First-principles data

TaNiTe5 in Cmcm | r2SCAN+rVV10 | total magnetic moment per atom: 0.0 μ_B/atom